## W₂Pt₂AlCu [P2₁/m, No. 11], -1% biaxial strain in the (001) plane
mBEEF results
density of states within about 0.4 eV of the Fermi energy: 0.499 states/eV per atom

## Sn₃Si₅C₆Ge₂ [P3m1, No. 156], +1.6% biaxial strain in the (0001) plane, other dimensions held
r2SCAN+rVV10 results
density of states within about 0.4 eV of the Fermi energy: 0.101 states/eV per atom
elastic strain energy: 7.140 meV/atom
mean in-plane stress (negative in compression): 4.786 GPa

## ordered PbGe₀.₂₅Si₁.₇₅ [P3m1, No. 156], at 2 GPa
TASK results
remark: doubtful: the cell's symmetry or starting geometry may have kept it from a lower structure
density of states within about 0.4 eV of the Fermi energy: 0.364 states/eV per atom

## TiNbCo₂Cu [Pmc2₁, No. 26]
r2SCAN meta-GGA results
density of states within about 0.4 eV of the Fermi energy: 0.776 states/eV per atom

## Ti₃C₂As [P6₃/mmc, No. 194]
GGA-PBEsol results
density of states within about 0.4 eV of the Fermi energy: 0.436 states/eV per atom

## FeAlO4 [P21/c], on the lattice of RuAlO4
GGA-PBEsol results
density of states within about 0.4 eV of the Fermi energy: 0.362 states/eV per atom
electron spin polarization in an energy window around E_F: -38.88 %
maximum atom-resolved spin moment: 2.123 μB

## Au₇AgCuSn₃ [Imm2, No. 44], +2.4% uniaxial strain along [010], other dimensions held
HSE06 hybrid DFT results
density of states within about 0.4 eV of the Fermi energy: 0.270 states/eV per atom

## PdAg₃Au₃In₅ [P3m1, No. 156]
AM05 results
density of states within about 0.4 eV of the Fermi energy: 0.389 states/eV per atom

## SrBi4O6Br2 [I4/mmm]
DFT-LDA results
density of states within about 0.4 eV of the Fermi energy: 0.163 states/eV per atom

## W2Ir3Ru3 [P-3m1]
DFT-LDA results
density of states within about 0.4 eV of the Fermi energy: 0.568 states/eV per atom

## Cd₂Ta₃O₈ [C2/m, No. 12]
r2SCAN meta-GGA results
density of states within about 0.4 eV of the Fermi energy: 0.277 states/eV per atom

## La₂NiSb [Pnma, No. 62], +2% uniaxial strain along [001], other dimensions held
r2SCAN meta-GGA results
density of states within about 0.4 eV of the Fermi energy: 0.753 states/eV per atom
elastic strain energy: 2.532 meV/atom
tension-positive uniaxial stress: 1.358 GPa

## Y₆As₂SbBi₃ [C2/m, No. 12], -1.5% uniaxial strain along [100]
MS1 results
density of states within about 0.4 eV of the Fermi energy: 0.148 states/eV per atom

## ZrV₃Co₄Ge₄ [Pm, No. 6], on the lattice of V3WCo4Ge4
HSE06 hybrid DFT results
density of states within about 0.4 eV of the Fermi energy: 0.361 states/eV per atom

## Nb₂WVS₈ [Pmm2, No. 25]
r2SCAN+D3(BJ)-ATM results
density of states within about 0.4 eV of the Fermi energy: 0.313 states/eV per atom
maximum atom-resolved spin moment: 1.243 μB

## Ag₂C₃S₃ [P-1, No. 2]
GGA-PBEsol results
density of states within about 0.4 eV of the Fermi energy: 0.194 states/eV per atom

## Ti6C3S2 [C2/m], +2% biaxial strain in the (100) plane
MS-PBEl results
density of states within about 0.4 eV of the Fermi energy: 0.500 states/eV per atom

## IrCo₅Ni [Cmmm, No. 65]
GGA-PBEsol results
density of states within about 0.4 eV of the Fermi energy: 1.259 states/eV per atom
electron spin polarization in an energy window around E_F: -35.17 %
maximum atom-resolved spin moment: 1.687 μB

## In₃Ga₃PSb₅ [Pmm2, No. 25], -3.6% biaxial strain in the (001) plane, other dimensions held
GGA-PBEsol results
density of states within about 0.4 eV of the Fermi energy: 0.386 states/eV per atom
mean in-plane stress (negative in compression): -6.266 GPa

## AuPbBi [Fddd, No. 70]
HSE06 hybrid DFT results
density of states within about 0.4 eV of the Fermi energy: 0.359 states/eV per atom

## Ag₂CuAsSe₄ [Ama2, No. 40]
GGA-PBEsol results
density of states within about 0.4 eV of the Fermi energy: 0.525 states/eV per atom
energy relative to the I-4 ordering: 53.99 meV/atom

## Al₃In₃P₂N₃Sb [Pmm2, No. 25], +1% biaxial strain in the (100) plane
GGA-PBEsol results
density of states within about 0.4 eV of the Fermi energy: 0.262 states/eV per atom
elastic strain energy: 1.439 meV/atom
mean in-plane stress (negative in compression): 1.410 GPa

## TiB₁₂ [Fm-3m, No. 225]
r2SCAN meta-GGA results
density of states within about 0.4 eV of the Fermi energy: 0.139 states/eV per atom
isotropic shear modulus μ (Hill approximation): 191.7 GPa
E_VRH: 450.3 GPa
elastic constant C11: 394.0 GPa
elastic constant C12: 148.8 GPa
elastic constant C44: 258.7 GPa

## ZrNb₂WSe₈ [Pmm2, No. 25]
HSE06+D3(BJ) results
remark: doubtful: the cells may be in different spin or electronic states, so their differences needn't come from the stated change
density of states within about 0.4 eV of the Fermi energy: 0.410 states/eV per atom

## RuCo₂Ni₂Si₁₀ [R3m, No. 160], at 6 GPa
r2SCAN meta-GGA results
density of states within about 0.4 eV of the Fermi energy: 0.242 states/eV per atom

## Y6AsS4 [Cmcm]
r2SCAN meta-GGA results
density of states within about 0.4 eV of the Fermi energy: 0.546 states/eV per atom

## VSiC₂ [P3m1, No. 156], +0.5% uniaxial strain along [11-20]
r2SCAN meta-GGA results
density of states within about 0.4 eV of the Fermi energy: 0.357 states/eV per atom
elastic strain energy: 0.293 meV/atom
tension-positive uniaxial stress: 1.682 GPa

## Ru3CoCu6Al2 [Cm], +4.5% uniaxial strain along [010]
GGA-PBEsol results
density of states within about 0.4 eV of the Fermi energy: 0.731 states/eV per atom
electron spin polarization in an energy window around E_F: -20.43 %
maximum atom-resolved spin moment: 1.579 μB
elastic strain energy: 6.807 meV/atom
tension-positive uniaxial stress: 4.367 GPa

## CoRh₆Pt [P4/mmm, No. 123]
HISS results
density of states within about 0.4 eV of the Fermi energy: 0.631 states/eV per atom
electron spin polarization in an energy window around E_F: -6.73 %
maximum atom-resolved spin moment: 2.612 μB

## Ti5Co6Cu [Immm], +1.5% uniaxial strain along [001]
GGA-PBEsol results
density of states within about 0.4 eV of the Fermi energy: 0.940 states/eV per atom
elastic strain energy: 0.991 meV/atom
tension-positive uniaxial stress: 1.617 GPa

## In₅GaAlSb₇ [R3m, No. 160]
vdW-DF-cx results
density of states within about 0.4 eV of the Fermi energy: 0.560 states/eV per atom

## RuGaC [P2₁/m, No. 11]
BLYP results
density of states within about 0.4 eV of the Fermi energy: 0.453 states/eV per atom